CaCu$_{2}$Se$_{2}$ [P$\bar{3}$m1] was studied in GAM, where its Debye temperature Θ$_{D}$ from the average sound velocity equals 260.1 K.
Within r2SCAN, Sn$_{3}$Ge$_{2}$Si [I$\bar{4}$m2] is found to have a lattice parameter a of 4.308 Å, a lattice parameter c of 18.26 Å, a ρ of 5.189 g/cc and an average nearest-neighbor distance ⟨d$_{NN}$⟩ of 2.632 Å.
Na$_{5}$CuSb$_{2}$ [R$\bar{3}$m] was studied in LDA (remark: doubtful: it includes the strain energy of another functional's geometry), where its formation energy per atom equals -0.33 eV/atom.
Experiment gives SrIn2O4 (tunnel structure, Pnma) a band gap of 3.6 eV. Within r2SCAN, strontium indate [Ama2] is found to have a calculated smallest valence-to-conduction band gap at the same k-point of 1.810 eV.
Ga2CuAgSeSTe2 [P1, No. 1] was studied in SevenNet-l3i5 (machine-learned potential), where its compression modulus equals 49 GPa.
Within r2SCAN50, AlB$_{4}$N$_{5}$ [I$\bar{4}$m2] (at 2.5 GPa) is found to have a calculated smallest valence-to-conduction band gap at the same k-point of 8.151 eV.
AuSnSb$_{2}$ [Cmmm] was studied in PBEsol, where its DOS near E$_{F}$ (about ±0.2 eV) equals 0.459 states/eV per atom and its mean Fermi speed equals 9.368 10⁵ m/s.
Within r2SCAN, NbNi$_{2}$Cu [P4/mmm] is found to have a DOS near E$_{F}$ (about ±0.2 eV) of 1.022 states/eV per atom and a mean Fermi speed of 2.770 10⁵ m/s.
W$_{2}$VS$_{5}$Te [Cm] was studied in LAK, where its DOS near E$_{F}$ (about ±0.2 eV) equals 0.122 states/eV per atom, its spin polarisation in the vicinity of the Fermi level equals -32.24 % and its maximum spin magnetic moment on a single atom equals 0.819 Bohr magnetons.
Cd$_{2}$YBiO$_{6}$ [R3] was studied in PBEsol, where its atomic volume equals 13.8 A^3/atom.
Within r2SCAN, Li$_{2}$AlRhO$_{4}$ [P2/m] is found to have a ⟨d$_{NN}$⟩ (Al site, 6-fold coordination) of 1.929 Å.
Within PBEsol, HfZnGa$_{2}$ [P4/mmm] (on the lattice of TiZnGa2) is found to have a calculated E$_{g}$ of 0.00 eV.
Cd4HgSeTe4 [I-4] (-1.2% uniaxial strain along [110]) was studied in Stillinger-Weber (force field) (remark: without LO-TO splitting), where its highest Γ-point phonon frequency equals 230 cm-1.
Within PBEsol, Fe$_{6}$TlGe [P4/mmm] is found to have a min. optical phonon freq. at Γ (imag. as negative) of 97.85 cm-1.
SrMoIr [P4/nmm] was studied in PBEsol, where its ρλ perpendicular to the c-axis equals 9.914 10⁻¹⁶ Ω m², its c-axis resistivity scaling figure of merit (ρ$_{0λ}$) equals 69.65 10⁻¹⁶ Ω m², its Poisson's ratio from the Hill-averaged bulk and shear moduli equals 0.317, its longitudinal sound speed in the polycrystalline material equals 3.709 km s⁻¹, its polycrystalline shear wave velocity equals 1.918 km s⁻¹ and its Debye temperature Θ$_{D}$ from the average sound velocity equals 222.8 K.
Within PBEsol+DMFT, BaMn$_{2}$Sn$_{2}$ [I4/mmm] is found to have a max. long-lived d moment (PM state) of 3.762 Bohr magnetons and a maximum short-time (τ = 0) d-shell moment of 3.852 Bohr magnetons.